## elementary step HCOOH(ad) → HCOO(ad) + H(ad) on acac-modified Ru(10-15) (ligand density 1.8 nm⁻²), 1.69 nm² cell, acac: acetylacetonate
harmonic transition-state theory on r2SCAN+rVV10//rev-vdW-DF2 results
remark: the same calculation in rev-vdW-DF2 missed its lab check on clean surfaces' barriers; the barrier may be far too high, as the path may not begin at the reactant's lowest pose; any barrier to entering the layer is left out
common logarithm of the reaction probability per surface collision from the gas phase at 300 °C, layer blocking not included: 0.0

## reaction Ru(dmbd)(CO)3* → Ru(dmbd)(CO)2* + CO* on Al-terminated RuAl(100) precovered with 14.9 Al per nm², 1.61 nm² cell, dmbd: 2,3-dimethylbutadiene
harmonic transition-state theory on rev-vdW-DF2 results
remark: this method missed its lab check on clean surfaces' barriers; the saddle has no imaginary mode on a rigid slab; the surface itself rearranges; the layer is metastable; the saddle is mainly another motion than the bond's breaking; may be too fast, as any rise to the separated fragments isn't counted
log10 of the reaction probability per incident gas molecule at 300 °C: 0.0

## the reaction Al(CH3CH(CH2)CH3)3* → Al(CH3CH(CH2)CH3)2* + CH3CH(CH2)CH3* on Al/Ni-terminated NiAl(110) precovered with 1.8 CH3CH(CH2)CH3 per nm², 1.64 nm² cell
harmonic transition-state theory on rev-vdW-DF2 results
remark: this method missed its lab check on clean surfaces' barriers; may be too fast, as any rise to the separated fragments isn't counted
common logarithm of the reaction probability per surface collision from the gas phase at 300 °C, layer blocking not included: 0.0

## reaction Al(N(CH3)2)3* → Al(N(CH3)2)2* + N(CH3)2* on Al-terminated θ-CuAl2(001) precovered with 2.2 dmap per nm², 1.83 nm² cell, dmap: 1-dimethylamino-2-propoxide
harmonic transition-state theory on RPBE//rev-vdW-DF2 results
remark: the surface itself rearranges; the layer rearranges into a higher form than its reference, and a lower one may exist; any barrier to entering the layer is left out; may be too fast, as any rise to the separated fragments isn't counted
common logarithm of the reaction probability per surface collision from the gas phase at 300 °C, layer blocking not included: -29.9

## formation of 2 O* from O2* on Rh(211) carrying 1.7 EtCp groups/nm², 1.78 nm² surface supercell
harmonic transition-state theory on rev-vdW-DF2 results
remark: this method missed its lab check on clean surfaces' barriers; any barrier to entering the layer is left out
common logarithm of the reaction probability per surface collision from the gas phase at 300 °C, layer blocking not included: 0.0

## reaction Mo((CH3)3CN)2(N(CH3)2)2* → Mo((CH3)3CN)2(N(CH3)2)* + N(CH3)2* on Si-terminated tetragonal MoSi2(112) precovered with 3.6 I per nm², 1.65 nm² surface supercell
harmonic transition-state theory on optB88-vdW//rev-vdW-DF2 results
remark: the same calculation in rev-vdW-DF2 missed its lab check on clean surfaces' barriers; any barrier to entering the layer is left out; no saddle was found on the path; may be too fast, as any rise to the separated fragments isn't counted
common logarithm of the reaction probability per surface collision from the gas phase at 300 °C, layer blocking not included: 0.0

## the reaction SiH3Cl* → SiH3* + Cl* on Ru/Si-terminated CsCl-type RuSi(110) precovered with 12.3 F per nm², 0.97 nm² cell
harmonic transition-state theory on r2SCAN+rVV10//rev-vdW-DF2 results
remark: the same calculation in rev-vdW-DF2 missed its lab check on clean surfaces' barriers; the layer has a lower arrangement that the search missed; the barrier may be far too high, as the path may not begin at the reactant's lowest pose; the surface itself rearranges; counts from the reactant's rearranged layer; the top may be too high, as its layer is in a higher form than the reactant's; may include a further rebuilding of the surface; only an estimate, as no saddle converged
common logarithm of the reaction probability per surface collision from the gas phase at 300 °C, layer blocking not included: -13.7

## SiH2I2* → SiHI2* + H* on δ-Ni2Si(100) (axes b < a < c), Ni termination, 22.9 Ni per nm² precoverage, 1.05 nm² surface supercell
harmonic transition-state theory on RPBE//rev-vdW-DF2 results
remark: the saddle is mainly another motion than the bond's breaking; further bonds break past the saddle
log10 of the reaction probability per incident gas molecule at 300 °C: -2.9